crystal & space group & method & volume [Å³ per atom] \\
\hline
monoclinic SnHfO4 & Cc & PET-OMAD-S (machine-learned potential) & 29 \\